Computed values

We ran DFT-r2SCAN on K2TaNbO6 (space group P4mm, tetragonal) and found that its volume is 12.8 Å³ per atom.